Computed values

At the r2SCAN+rVV10 with HSE06 band edges + a hydrogenic model with r2SCAN's band mass level, Zn_Ga in cubic GaSb (remark: an unsure finite-size correction; spin-orbit coupling matters here, and is left out; this method missed its lab check) shows a transition level ε(0/-) measured from the VBM of 0.02 eV and a transition level ε(0/-) measured down from the CBM of 0.86 eV. Experiment gives GaSb (F-43m) a defect level above the valence band of 0.037 eV (for Zn, acceptor). Experiment gives GaSb (zincblende, F-43m) a defect level above the valence band of 0.037 eV (for Zn, acceptor, approximate).